Simulation summary

## OH-terminated α-cristobalite SiO$_{2}$(101) with 4.9 single Si-OH groups per nm², band of the C-C stretch of CH bonded to two C (mixed with the bend of CH bonded to two C; the 2nd highest in wavenumber of 4 such; one mode per cell) at the reacting site after the step O-H* + SiPh(OMe)3 → O-SiPh(OMe)2* + MeOH, computational cell 1.6 nm² in area
PBEsol results
remark: the product may have lower forms
mean bond length ⟨r⟩ of the stretching bonds: 1.397 Å

## Si(001)-(2×1):H surface (termination intact outside the sites involved), band of the antisymmetric Si-H stretch of SiH3 bonded to Ge (2 modes per cell) at the reacting site after the step Si2H6(g) → SiH3* + SiH3* (at neighbouring atoms of two dimers in one row (bare Si and bare Ge)), computational cell 2.4 nm² in area
r²SCAN+rVV10 results
remark: the product may have lower forms
mean bond length ⟨r⟩ of the stretching bonds: 1.485 Å
Cartesian force constant of the bonded pair projected onto the bond axis: 16.7 eV/Å²